Calculated properties

Crystal; System; Theory; Remark; ICOHP(O-Ru), mean for added O bonded to 3 Ru [eV]; Average O–Ru ICOBI of added O atoms coordinated to 3 Ru
clean Ru(10-10) surface after uptake of 17.4 O atoms/nm²; surface unit cell of 0.92 nm²; r2SCAN+rVV10; "a rebuilt layer, which a real surface needn't reach; from a provisional projection; r2SCAN+rVV10's magnetism here may be an artefact"; -3.36; 0.47